Computed values

Ga2PbBr6 (R3), ε_biax = -3% in the (0001) plane by r²SCANh -> computed smallest direct gap 3.646 eV
Ti3RuAl2 (P4/mmm) by PBEsol (remark: without LO-TO splitting) -> top optical phonon 327 cm-1
RuPdZnGa (Pmmm) by LDA -> density of states within about 0.2 eV of the Fermi level 0.391 states/eV per atom, mean Fermi velocity 5.001 10⁵ m/s
Pd2AuSn (Fm-3m) by LDA -> energy of formation -0.39 eV/atom
La2CoNiO6 (R-3), +1.2% shear strain between [11-20] and [1-100] by mBEEF -> net moment 0.30 μB/atom
HfMoCN (P-6) by MACE-MPA-0 (machine-learned potential) -> volume 11.9 Å³/atom
SrRhGa (P4/nmm), under biaxial strain of +1.5% in the (001) plane, other dimensions fixed by HSE06 (remark: without LO-TO splitting) -> top optical phonon 220 cm-1
SbGaSSe2 (R3m) by rVV10 (remark: doubtful) -> hole mass (harmonic mean over directions) 0.768 m_e
Mg2SiGeSe6 (R3) by PET-OMAD-S (machine-learned potential) -> bulk modulus 61 GPa
La2AsTe (R-3m), +0.5% biaxial strain in the (11-20) plane by LDA (remark: without LO-TO splitting) -> top optical phonon 182 cm-1
Mg3ZnS2Te2 (R3m) by HSE06 -> density 3.536 g/cm³, mean distance to the nearest neighbour 2.501 Å, lattice constant a 4.230 Å, lattice constant c 41.61 Å, mean distance from the Mg site to its 4 nearest neighbours 2.613 Å
KBaTi2O6 (Pmm2) by PBEsol -> elastic Debye temperature 562.1 K
BaPdPt2O6 (Cmmm) by HSE06 -> lowest optical phonon at the zone centre (negative if imaginary) 78.88 cm⁻¹
ordered CdS0.2Te0.8 (R3m), +1.6% [1-100] uniaxial strain, lateral dimensions fixed by PBEsol -> lowest optical phonon at the zone centre (negative if imaginary) 21.30 cm⁻¹
Ru2Rh3Al5 (P4/mmm) by PBEsol -> volume 13.1 Å³/atom
BeZnS2 (Pmn2_1) by SG4 -> mean electron mass 0.39 m_e
ScInAl2N4 (C2/m), at 6 GPa by r²SCAN -> lowest optical phonon at the zone centre (negative if imaginary) 175.0 cm⁻¹, mean lattice thermal conductivity at 300 K 16.35 W/(m K), mean lattice thermal conductivity at 300 K with a single isotope of each element 16.37 W/(m K)
Mg4STeSe2 (Amm2) by PBEsol -> hole mass (harmonic mean over directions) 0.463 m_e, shear modulus (Hill average) 14.74 GPa, Young's modulus (Hill average) 39.95 GPa, highest zone-centre vibration of the computed cell 316.7 cm⁻¹, energy of mixing from Mg4STe3 and Mg4SSe3 in the Amm2 structure 15.54 meV/atom, Poisson's ratio (Hill average) 0.355
BeZn3Te4 (P-43m), +1.5% biaxial strain in the (111) plane by r²SCAN (remark: without LO-TO splitting) -> top optical phonon 409 cm-1
Sr6HfO8 (Fm-3m) by PET-OMAD-S (machine-learned potential) -> shear modulus (Hill average) 60.09 GPa, Young's modulus (Hill average) 148.2 GPa, elastic constant C11 177.0 GPa, elastic constant C12 50.55 GPa, elastic constant C44 58.10 GPa, Poisson's ratio (Hill average) 0.233
Cu4TiTe4 (I-42m), -0.75% uniaxial strain along [110] by HISS+SOC -> computed smallest direct gap 1.879 eV
Pt3Pd2 (P-3m1) by HSE06 -> density of states within about 0.2 eV of the Fermi level 1.180 states/eV per atom, shear modulus (Hill average) 39.43 GPa, Young's modulus (Hill average) 112.0 GPa, elastic constant C11 357.8 GPa, elastic constant C12 215.3 GPa, elastic constant C13 168.9 GPa
ordered Sn0.25Si0.75 (Imm2), uniaxial strain ε = -0.8% along [001] by r²SCAN+rVV10 -> energy relative to the unstrained cell 0.636 meV/atom, uniaxial stress, positive in tension -1.097 GPa
Ca6CuAu2Bi3 (Immm) by PBEsol -> bulk modulus 46 GPa